{"compound": "CaFe2Sb2(PO4)6", "space_group": "R-3, No. 148", "method": "r²SCAN+U", "valence-band hole effective mass within the ab plane [m_0]": 37, "effective hole mass along the crystallographic c axis [m_0]": 38}
{"compound": "cerium copper magnesium sulfide (CeCuMgS3)", "space_group": "P21/m, No. 11", "method": "r²SCAN", "effective mass of holes in the b direction [m_0]": 4.0, "valence-band hole effective mass at an angle of 10° to c [m_0]": 41}
{"compound": "zinc beryllium sulfide (ZnBeS2)", "space_group": "Pmn21, No. 31", "method": "r²SCAN", "a-axis hole mass m_h,a [m_0]": 0.30, "effective hole mass along the crystallographic c axis [m_0]": 1.1}
{"compound": "zinc antimonide (ZnSb)", "space_group": "P21/c, No. 14", "method": "r²SCAN+rVV10", "hole mass 5° off the a-axis [m_0]": 0.088, "effective mass of holes in the b direction [m_0]": 0.78, "hole effective mass at 5 degrees from the direction perpendicular to the ab plane [m_0]": 0.85, "measured": "ZnSb (orthorhombic, Pbca): hole mass 0.53 m_e"}